Within PET-OMAD-S (machine-learned potential), In2SbS (P4/mmm) is found to have a volume per atom of 24.6 Å3/atom.

Au₃V (Pm3̄m) was studied in r2SCAN+rVV10, where its volume per atom equals 16.8 Å3/atom.